ordered Ta0.5Nb0.5B2 (space group P6/mmm, #191) | r²SCAN | ρ: 9.57 g/cm^3 | energy above the lowest-energy combination of other phases: 31 meV per atom | E_coh: 7.25 eV/atom | total density of states (TDOS) at EF: 0.32 per eV per atom